{"compound": "otherwise bare AlAs(110)", "system": "reaction PH3(g) + CH3* → PH2* + CH4(g) (exchange with a surface group; the molecule's H atom bonds to the surface group's C atom, and the rest of the molecule stays on the surface) at a surface Al atom, neighbouring As site occupied by H, cell area 1.36 nm²", "method": "RPBE//r2SCAN+rVV10", "remark": "not checked against measurements", "E_a from the adsorbed state [eV]": 1.16, "apparent activation energy (TS relative to the separated reactants) [eV]": 0.68, "barrier for the back reaction of the adsorbed products [eV]": 1.04}
{"compound": "a-In–Ga–Zn–O with cation ratio In:Ga:Zn = 3:1:1", "system": "Zn atom (bonded to 4 O at 1.91 to 2.03 Å) (the lower in coupling of 2 such), undefected host, quenched structure no. 1", "method": "r2SCAN", "remark": "such values missed their lab check; a learned potential made the glass", "C_Q(⁶⁷Zn) [MHz]": -21.5, "EFG asymmetry parameter η": 0.74}
{"compound": "oxygen vacancy with 2 incorporated hydrogen atoms near the interface of amorphous HfO2 on amorphous InGa3Zn2O8", "system": "0.1 angstroms inside the HfO2 (amorphous) from interface 2", "method": "TASK", "remark": "one site in one model; one charge is only metastable; the glass itself may hold the carrier; includes a wider rearrangement of the stack; the same calculation in HSE06 missed its lab check", "E_t − E_v (+2/0), a-InGa3Zn2O8 [eV]": 2.80}
{"compound": "perovskite-phase CaTiO3 with Y occupying 1 of the Ca sites and Al occupying 1 of the Ti sites in 8 formula units", "system": "single SQS realization, relaxed to zero stress then held at constant strain, P1 symmetry, a ≤ b ≤ c in the pseudocubic frame, monodomain state at 0 K", "method": "LDA", "remark": "the same calculation in r2SCAN+rVV10 missed its lab check; the cell is polar, so this may be a frozen ferroelectric's response; r2SCAN+rVV10 overestimates undoped CaTiO3's permittivity", "smallest eigenvalue of the static dielectric tensor": 82.8, "principal static dielectric constant ε_2 (ε_1 ≤ ε_2 ≤ ε_3)": 95.0, "max. principal static k-value": 110}
{"compound": "rearranged form of amorphous SiO2 with OH, after adsorbing 2.8 HF per nm²", "system": "removal of one surface atom as H2O(g), 1.45 nm² cell", "method": "rev-vdW-DF2//r2SCAN+rVV10", "remark": "not checked against measurements; a rebuilt layer, which a real surface needn't reach; an upper bound; one patch of a glass that a learned potential made", "E_rem, lowest value among the sites found, any ligands sourced from the surface [eV]": 0.48}
{"compound": "C2H6 adsorbed on H-terminated Si(111), with one H on each top Si atom", "system": "coverage 0.87 × 10¹⁴ cm⁻², molecular state", "method": "rev-vdW-DF2//r2SCAN+rVV10", "remark": "not checked against measurements", "E_ad (negative values indicate attraction to the surface) [eV]": -0.16}
{"compound": "CH3NH2* → CH2NH2* + H* on the Mo/N-terminated β-Mo2N(001) surface", "method": "harmonic transition-state theory on RPBE//rev-vdW-DF2", "log10 of the forward rate constant in s⁻¹ at 200 °C": 2.2, "log10 of the forward rate constant in s⁻¹ at 300 °C": 3.9, "log10 of the forward rate constant in s⁻¹ at 400 °C": 5.1, "log10 of the reaction probability per gas-surface collision at 300 °C": -7.1}
{"compound": "a-In–Ga–Zn–O with cation ratio In:Ga:Zn = 2:3:1", "system": "O atom (bonded to 1 In and 2 Ga; 3.34 Å from the defect) at interstitial H (charge -1; as a hydroxyl; nearest metals Ga at 2.5 Å, Ga at 2.7 Å, In at 2.8 Å, In at 3.0 Å and Ga at 3.2 Å)", "method": "LAK on r2SCAN geometries", "remark": "such values missed their lab check; a learned potential made the glass; it may ionize in a larger cell; metals trap two of the electrons, and in HSE06 such forms are almost never as stable as charge +1", "¹⁷O quadrupole coupling constant (C_Q) [MHz]": 3.89}
{"compound": "bare Cu(111) vs. amorphous Si3N4 (4.3 nm⁻² NH2, 4.3 nm⁻² NH)", "system": "initial uptake of MoF6 with no inhibitor, gas-phase precursor at a pressure of 10 Pa", "method": "transition-state theory on rev-vdW-DF2//r2SCAN+rVV10 (no better than guessing on published processes)", "remark": "this method missed its lab check on sticking probabilities; first steps on ideal surfaces, not a film's selectivity; one patch of a glass that a learned potential made; the limits are for a further step that takes 1 s or no time; the slab has a lower form; this approach missed its lab check on selectivity", "minimum log10 ratio of the uptake rate on Cu(111) to that on Si3N4 at 250 °C": -16.3, "minimum log10 ratio of the uptake rate on Cu(111) to that on Si3N4 at 400 °C": -14.8, "minimum log10 ratio of the uptake rate on Cu(111) to that on Si3N4 at 550 °C": -13.9, "upper end of the range of log10(rate on Cu(111) / rate on Si3N4) for uptake at 250 °C": -5.5, "upper end of the range of log10(rate on Cu(111) / rate on Si3N4) for uptake at 400 °C": -3.8, "upper end of the range of log10(rate on Cu(111) / rate on Si3N4) for uptake at 550 °C": -2.7}
{"compound": "an isolated pair of neutral Co and W atoms", "system": "lowest electronic state found", "method": "scalar-relativistic r2SCAN", "energy separation of the two lowest-lying electronic configurations found at an internuclear distance of 0.4 Å [eV]": 0.01, "energy separation of the two lowest-lying electronic configurations found at an internuclear distance of 0.45 Å [eV]": 0.08, "energy separation of the two lowest-lying electronic configurations found at an internuclear distance of 0.5 Å [eV]": 0.43, "energy separation of the two lowest-lying electronic configurations found at an internuclear distance of 0.6 Å [eV]": 0.86, "energy separation of the two lowest-lying electronic configurations found at an internuclear distance of 0.7 Å [eV]": 0.01, "energy separation of the two lowest-lying electronic configurations found at an internuclear distance of 0.8 Å [eV]": 0.35}
{"compound": "TiCl2 on Al-terminated γ-TiAl(110)", "method": "RPBE//rev-vdW-DF2", "remark": "the same calculation in rev-vdW-DF2 missed its lab check; may include the slab's own magnetism", "formation energy referenced to solid Ti and gas-phase HCl and H2 [eV]": -3.30}
{"compound": "Si0.5Ge0.5(100)-2×1 with 1 ML of H (one on every dimer atom)", "system": "surface Si atom (bonded to 3 Ge, and to Si of the adsorbate; 0.1 Å above the adsorbate-free surface's top heavy atom) beside the adsorbed product of the step Si-H* + SiMe3(NMe2) → Si-SiMe3* + HNMe2, surface coverage 0.82 nm⁻²", "method": "r2SCAN+rVV10", "remark": "one random arrangement of the alloy; the product may have lower forms", "Si-Ge bond length (min) [Å]": 2.40, "length of the longest silicon–germanium bond [Å]": 2.45, "Si–Si bond length to the adsorbate [Å]": 2.36}
{"compound": "reaction Ru(CH3C(O)CC(CH3)O)(acac)2* → Ru(acac)2* + CH3C(O)CC(CH3)O* on Ru/Si-terminated CsCl-type RuSi(110)", "system": "acac: acetylacetonate", "method": "r2SCAN+rVV10//rev-vdW-DF2", "remark": "the same calculation in rev-vdW-DF2 missed its lab check", "intrinsic activation energy of the surface step, from the adsorbed reactant [eV]": 0.41}
{"compound": "bare Ir(111)", "system": "reaction W(CO)5* → W(CO)4* + CO* (further dissociation; following W(CO)6 → W(CO)5* + CO*; the grafted W is bonded to three Ir of the surface), 1.02 nm² cell", "method": "rev-vdW-DF2//r2SCAN+rVV10", "remark": "not checked against measurements", "reaction energy [eV]": -0.38, "ΔE to the best-site product found [eV]": -0.61}
{"compound": "amorphous form of InGaZnO4", "system": "Ga atom (bonded to 4 O at 1.82 to 1.87 Å), undefected host, quenched structure no. 8", "method": "r2SCAN", "remark": "such values missed their lab check; a learned potential made the glass", "gallium-71 quadrupolar coupling C_Q [MHz]": 13.4, "EFG asymmetry parameter η": 0.26}
{"compound": "Ag in place of one Si atom 1.4 Å below the Si-terminated MnP-type RhSi(011) surface", "system": "axes b < a < c, Ag relaxes off the site", "method": "r2SCAN+rVV10 on rescaled rev-vdW-DF2 geometries", "remark": "the same calculation in rev-vdW-DF2 missed its lab check on pure metals", "formation energy of substitutional Ag on the Si site (referenced to the elemental solids) [eV]": 2.92, "segregation energy E_seg with respect to the same type of site at a depth of 4.2 Å (negative if this site is favoured) [eV]": -0.75}
{"compound": "gas-phase DI channel e⁻ + AlBrI → 2e⁻ + AlI⁺ + Br", "method": "CCSD(T)//ωB97X-D3(BJ)", "remark": "not checked against measurements", "0 K thermochemical limit for the reaction [eV]": 11.09}
{"compound": "amorphous WO3 with 4.1 OH per nm² (a model of tungsten's native oxide)", "system": "reaction O-H* + MoO2(acac)2 → O-MoO(OH)(acac)2* (MoO2(acac)2 = bis(acetylacetonato)dioxomolybdenum), 1.46 nm² cell", "method": "r2SCAN+rVV10", "remark": "one patch of a glass that a learned potential made", "Bader atomic charge of the H atom taking part in the reaction, at the transition state [e]": 0.66, "Bader atomic charge of the Mo atom taking part in the reaction, at the transition state [e]": 2.82}
{"compound": "gas-phase ion-pair formation e⁻ + nBuNH2 → CH3CH2CH2CH2NH⁺ (rearranged) + H⁻ + e⁻", "system": "parent molecule: butylamine", "method": "ωB97M-V//ωB97X-D3(BJ)", "remark": "not checked against measurements", "0 K thermochemical limit for the reaction [eV]": 8.54}
{"compound": "gaseous AsMe", "system": "name: methylarsenic", "method": "ωB97M-V//ωB97X-D3(BJ)", "E(cation//cation) − E(cation//neutral) [eV]": -0.08, "ΔE_relax (anion, neutral geometry → anion geometry) [eV]": -0.04}
{"compound": "bare NiSi(010), in the setting Pnma, whose b is the shortest axis", "system": "surface Si atom (bonded to H, 4 Ni and Si, and to Al of the adsorbate; 0.1 Å below the adsorbate-free surface's top heavy atom) beside intact adsorbed AlH3(NMe3), coverage 0.89 per nm²", "method": "r2SCAN ΔSCF on r2SCAN+rVV10 geometries", "remark": "its lab check passed, but had no case like this; the thin slab distorts; the surface is metastable, as it has a lower form; at best metastable, as a reacted form is lower", "Si 2p3/2 core-level binding energy (CLBE, Fermi-level reference, aligned to one measured peak) [eV]": 99.75, "E_B(Si 2p3/2) − E_B(substrate Si 2p3/2) [eV]": 0.18, "initial-state contribution to the Si 2p3/2 core-level shift relative to the substrate peak [eV]": 0.14, "Si 2p3/2 XPS shift due to final-state effects, measured from the substrate's own peak [eV]": 0.04}
{"compound": "gaseous RuCl4", "system": "name: ruthenium tetrachloride", "method": "CCSD(T)//ωB97X-D3(BJ)", "remark": "not checked against measurements", "negative-ion vertical detachment energy [eV]": 4.77}
{"compound": "Cu(111) (clean surface)", "system": "surface Cu atom (bonded to 9 Cu, and to C of the adsorbate; 0.1 Å above the adsorbate-free surface's top heavy atom; one of 2 alike) beside the adsorbed product of the step RuCp2 → Ru(C5H5)* + C5H5*, surface coverage 1.14 nm⁻²", "method": "RPBE ΔSCF on r2SCAN+rVV10 geometries", "remark": "its lab check passed, but had no case like this; the product may have lower forms", "Cu 2p3/2 core-level binding energy (CLBE, Fermi-level reference, aligned to one measured peak) [eV]": 932.77, "E_B(Cu 2p3/2) − E_B(substrate Cu 2p3/2) [eV]": -0.04}
{"compound": "polar orthorhombic (Pca21) HfO2 with Ca on 3.12% of the cation sites and compensating vacancies on 1.56% of the O sites", "system": "clamped to the polar phase's (001) plane at -1% biaxial strain, in its own lowest orientation, one quasi-random Hf31CaO63 cell", "method": "HSE06 on r2SCAN+rVV10 geometries", "remark": "not checked against measurements", "highest occupied level relative to that of the polar Pca2_1 film, aligned at the anions [eV]": 0.00, "conduction band minimum relative to that of the polar Pca21 film (aligned at the anions) [eV]": 0.00}
{"compound": "perovskite polymorph of BaZrO3", "system": "pseudomorphic (001) layer, equibiaxial strain 0%, crystal symmetry C2/m, pseudocubic axis convention a ≤ b", "method": "LDA", "remark": "not checked against measurements; its symmetry isn't settled", "cell parameter a [Å]": 4.146, "unit-cell dimension b [Å]": 4.146, "cell length c [Å]": 4.156, "unit-cell volume per formula unit (V/Z) [Å³]": 71.44, "average bond angle at anions shared by neighboring octahedra [degrees]": 171.0, "max(abs(α − 90°), abs(β − 90°), abs(γ − 90°)) [degrees]": 0.1}
{"compound": "amorphous In-Ga-Zn oxide (In:Ga:Zn = 2:1:1)", "system": "O atom (neighbours Zn at 1.94 Å (which has 4 O), Zn at 1.97 Å (4 O), In at 2.19 Å (5 O), In at 2.32 Å (6 O); 2.53 Å from the defect) at an O vacancy holding two H (charge +1; as two H on metals; the missing O was bonded to 1 In, 1 Ga and 2 Zn; nearest metals In at 1.8 Å, Zn at 2.2 Å, Zn at 2.2 Å, Ga at 2.3 Å and Zn at 3.5 Å)", "method": "LAK on r2SCAN geometries", "remark": "a learned potential made the glass; the structure isn't a minimum in HSE06; this form is never the stable one in HSE06", "N_s↑ − N_s↓ in the atom's PAW sphere [electrons]": 0.004, "p-projected spin density integrated over the atomic PAW sphere [electrons]": 0.135}
{"compound": "amorphous In-Ga-Zn oxide (In:Ga:Zn = 3:2:1)", "system": "In atom (bonded to 4 O; to 5 O without the defect; 2.56 Å from the defect) at an O vacancy holding one H (charge +1; as H on metal; the missing O was bonded to 3 In and 1 Ga; nearest metals Ga at 2.1 Å, In at 2.2 Å, In at 2.3 Å, In at 2.6 Å and Zn at 3.6 Å)", "method": "r2SCAN", "remark": "such values missed their lab check, which had only other elements; a learned potential made the glass", "¹¹⁵In nuclear quadrupole coupling constant (C_Q) [MHz]": 293, "EFG asymmetry parameter η": 0.81}
{"compound": "GeAsSe", "space_group": "Pnna, no. 52", "system": "Sb_{Se}", "method": "G0W0@r2SCAN + r2SCAN+rVV10 relaxation energies", "remark": "not converged with the cell's size; not checked against measurements", "transition level ε(+1/0) measured from the VBM [eV]": 0.68, "transition level ε(0/−1) measured from the VBM [eV]": 1.46}
{"compound": "the second intermediate in the aqueous cleavage of the Ge-O bond of GeF3-OSiH3 (a cluster model of SiGe's oxide) by HF2⁻", "system": "3 further explicit waters, etchant at 1 mol/L, associative path; at this point: adduct", "method": "ωB97M-V/SMD//B3LYP-D4", "Ge-O Wiberg bond order (bond to the leaving group)": 0.54, "net atomic charge of the germanium centre from intrinsic atomic orbitals [e]": 1.86, "leaving O atom charge (IAO) [e]": -0.96}
{"compound": "sinoite (Si2ON2)", "system": "Ge_{Si}", "method": "r2SCAN", "distance between Ge and its nearest neighbor N in the -2 charge state [Å]": 1.92, "off-center displacement of Ge (charge state -2) [Å]": 0.45}
{"compound": "surface step CCC(CH3)CO* + O* → CCC(CH2)CO* + OH* on the (10-15) face of ruthenium", "method": "r2SCAN+rVV10//rev-vdW-DF2", "remark": "not checked against measurements", "ΔE_r (each adsorbed species calculated separately) [eV]": 0.34}
{"compound": "the reaction Mo(CH2CHCH2)Cp(CO)2* → Mo(CH2CHCH2)(CO)2* + (Cp)* on Mo(110)", "method": "r2SCAN+rVV10//rev-vdW-DF2", "remark": "this method puts whole depositions too far uphill", "ΔE_r (each adsorbed species calculated separately) [eV]": -0.66}